According to GGA-PBEsol, Ni (Fm-3m) (stretched along [100], otherwise unconstrained) (remark: past the first instability in PBEsol) has a d(Ni–Ni) (most elongated Ni–Ni bond, tensile strain ε = 30%) of 2.780 Å, a d(Ni–Ni) (most elongated Ni–Ni bond, tensile strain ε = 32.5%) of 2.813 Å, a d(Ni–Ni) (most elongated Ni–Ni bond, tensile strain ε = 35%) of 2.847 Å, a d(Ni–Ni) (most elongated Ni–Ni bond, tensile strain ε = 37.5%) of 2.881 Å, a d(Ni–Ni) (most elongated Ni–Ni bond, tensile strain ε = 40%) of 2.915 Å and a d(Ni–Ni) (most elongated Ni–Ni bond, tensile strain ε = 42.5%) of 2.950 Å.